VTi2S2Se4 (P3m1) (on the lattice of TaTi2S2Se4) was studied in v2-sregTM, where its net spin moment equals 0.12 μB/atom.

Within PBEsol+SOC, LiFe3C (Pm-3m) is found to have a net spin moment of 1.00 μB/atom.

Within r²SCAN+D3(BJ), TiVPtS6 (Cm) (-3% isotropic strain within the (010) plane) is found to have a net spin moment of 0.11 μB/atom.

Fe5Sn7 (I4mm) was studied in GGA-PBEsol, where its net spin moment equals 0.56 μB/atom.

LiFeI4 (P2/m) (antiferromagnetic order between adjacent (100) planes) was studied in MS1 (remark: doubtful: a label or description may not fit the structure that was computed), where its net spin moment equals 0.00 μB/atom.

TiCr2AlC2 (P63/mmc) (ε = +2% along [0001], all other strain components zero) was studied in HSE, where its net spin moment equals 0.74 μB/atom.

Gd3S2F4 (I4/mmm) (uniaxial strain ∥ [001]: +3%) was studied in HSEsol, where its net spin moment equals 2.34 μB/atom.

Fe4Ir2GaSn (P-4m2) (in the Fe4Ir2GaGe lattice) was studied in optB86b-vdW, where its net spin moment equals 1.20 μB/atom.

Sr2NiTaO6 (Fm-3m) was studied in LDA+U, where its net spin moment equals 0.10 μB/atom.

Within LAK, PbMoF6 (P312) (uniaxial strain ∥ [0001]: -3%) is found to have a net spin moment of 0.25 μB/atom.

Fe4Co4N (I4/mmm) was studied in LDA, where its net spin moment equals 1.72 μB/atom.

Within HSE, HMnOI (Pmc21) (-1% isotropic strain within the (010) plane) is found to have a net spin moment of 0.00 μB/atom.